{"formula": "BiSbSTe2", "sg": "Cm", "xc": "DFT-LDA", "effective mass of electrons [m_e]": 0.22}
{"formula": "A15 V3Au", "case": "Re_V center, 1 in 24", "xc": "r2SCAN meta-GGA", "remark": "doubtful", "spin polarization near the Fermi level [%]": 22.77, "cell spin magnetic moment [μB]": 10.52, "largest atomic spin magnetic moment [μB]": 1.255}